Task: estimate the LAK ΔSCF on r2SCAN geometries result for a Ru atom (bonded to 12 Ru at 2.61 to 2.73 Å; 4.2 Å into the electrode from the electrode's outer plane) in a stack of Ru(0001)/a-Al<sub>2</sub>O<sub>3</sub>/Ru(0001) (remark: atoms' shifts narrowly missed their lab check; one small model of the interface; the stack has a lower, rebuilt form).
Answer: Ru 3d XPS binding energy difference (solid vs. Fermi level minus gas-phase RuO<sub>4</sub> vs. vacuum level) -15.24 eV and Ru 3d BE shift vs. the electrode-interior average 0.00 eV